{"formula": "Fe8Pt6CoPd", "sg": "P-1, no. 2", "xc": "HSE12s", "calculated band-gap energy [eV]": 0.0}
{"formula": "Ca4RhAg3 (10-10)", "sg": "R-3m, no. 166", "case": "7.3 Å thin film", "xc": "LDA", "calculated band-gap energy [eV]": 0.0}
{"formula": "Ni2AuCu (100)", "sg": "I-4m2, no. 119", "case": "7.3 Å thin film", "xc": "HSE06", "calculated band-gap energy [eV]": 0.0}
{"formula": "Mg2Cd3S4Se (11-20)", "sg": "R3m, no. 160", "case": "8.2 Å thin film", "xc": "PBEsol", "calculated band-gap energy [eV]": 2.1}
{"formula": "PtAl3 (100)", "sg": "Pnma, no. 62", "case": "13.7 Å thin film", "xc": "HSE06", "calculated band-gap energy [eV]": 0.0}
{"formula": "Ni2Zr3Ge4", "sg": "C2/m, no. 12", "xc": "HSEsol", "calculated band-gap energy [eV]": 0.0}
{"formula": "ordered Sn0.5Ge0.5", "sg": "P63mc, no. 186", "xc": "PBEsol", "calculated band-gap energy [eV]": 0.0}
{"formula": "Ta6VFe", "sg": "I4/mmm", "case": "(100) surface, 8.9 Å film", "xc": "PBEsol", "calculated band-gap energy [eV]": 0.0}
{"formula": "FeNi2", "case": "(001) slab, ca. 9 Å thick, outermost iron exchanged for cobalt", "xc": "PBEsol", "calculated band-gap energy [eV]": 0.0}
{"formula": "HfTiSi (010)", "sg": "Pnma, no. 62", "case": "7.3 Å thin film", "xc": "r2SCAN+SOC", "calculated band-gap energy [eV]": 0.0}
{"formula": "Sc2Zn2Sn", "sg": "C2/m, no. 12", "xc": "WC", "calculated band-gap energy [eV]": 0.0}
{"formula": "Ni2AuGa", "sg": "Pmma, no. 51", "xc": "HSEsol", "calculated band-gap energy [eV]": 0.0}
{"formula": "TeSe2", "sg": "C2/m, no. 12", "case": "2D sheet, N = 3 layers", "xc": "HSE06+D3", "calculated band-gap energy [eV]": 1.5}
{"formula": "RaAg2SnS4 (010)", "sg": "I222, no. 23", "case": "14.5 Å thin film", "xc": "SCAN", "calculated band-gap energy [eV]": 1.5}
{"formula": "Ti2CoNi3Al10", "sg": "Amm2, no. 38", "xc": "HSE06", "calculated band-gap energy [eV]": 0.0}
{"formula": "ordered Cd0.75Zn0.25S (11-20)", "sg": "R3m, no. 160", "case": "10.1 Å thin film", "xc": "r2SCAN", "calculated band-gap energy [eV]": 2.1}